First-principles data

With r²SCAN+rVV10, we obtain for a Ti interstitial (Tiᵢ) in 2H-molybdenum disulphide a nearest-neighbor Ti-S distance (charge state +3) of 2.43 Å, a nearest-neighbor Ti-S distance (charge state +2) of 2.46 Å and a nearest-neighbor Ti-S distance (charge state +1) of 2.46 Å.